Computed values

At the MS-PBEl level, ZrW2SSe5 (P3m1) shows a calculated band gap of 0.0 eV.
At the HSE06+D3(BJ) level, Ga3Al3TeSe2S3 (P31m) shows a calculated band gap of 1.8 eV.
At the HISS level, V2Fe (P-3m1) (P = 2.5 GPa) shows a calculated band gap of 0.0 eV.
According to HSE06, Ga4N3P (P3m1) has a calculated band gap of 0.0 eV.
At the HSE06 level, LiCa2AgBr6 (R3) (under uniaxial strain of +1.5% in the [1-100] direction) shows a calculated band gap of 4.6 eV.
According to revPBE0, ordered Mg0.25Cd0.75Se0.5Te0.5 (Cmm2) has a calculated band gap of 2.5 eV.
According to r²SCAN, MnCo2Zn4 (R-3m) has a calculated band gap of 0.0 eV.
According to HISS, ordered Mg0.5Cd0.25Zn0.25O (Cm) has a calculated band gap of 3.8 eV.